DFT-r2SCAN predicts that tetragonal CoGe<sub>4</sub>Ir (P4/mmm) has a V<sub>zz</sub>(Ir) of -5.29 ×10²¹ V/m² and an EFG asymmetry parameter η at the Ir site of 0.00.
DFT-r2SCAN predicts that orthorhombic FeIr<sub>2</sub>W (Pmmm) has a V<sub>zz</sub>(Ir) of 6.78 ×10²¹ V/m² and an EFG asymmetry parameter η at the Ir site of 0.29.